Simulation summary

Crystal & Symmetry & Method & Remark & Formation energy from the elements [eV atom⁻¹] \\
\hline
ZnLaNi2As2 & P-3m1 & SevenNet-0 (machine-learned potential) & - & -0.67 \\
LaCeIr2Ga6 & Amm2 & DFT-LDA & - & -0.63 \\
MnFe2Pt & I4/mmm & r²SCAN & not the ground state & -0.19 \\
NbAg4 & I4/m & optB88-vdW & doubtful: it includes the strain energy of another functional's geometry & 0.33 \\